crystal & system & functional & remark & F–Ti bond length to the surface [Å] & r(H···A) as hydrogen-bond acceptor from N–H [Å] & height above the topmost non-hydrogen atom of the adsorbate-free surface [Å] \\
\hline
(111) face of TiN with NH filling all positions of the missing next nitrogen layer & F atom (bonded to Ti of the surface; accepting an H bond from N; one of 2 alike) of reacted SF6 (split into F4S (with no bond to the surface) and 2 × F (on Ti)), coverage 1.08 per nm² & r2SCAN+rVV10 & an idealized termination; other products may be lower & 1.94 & 2.14 & 2.2 \\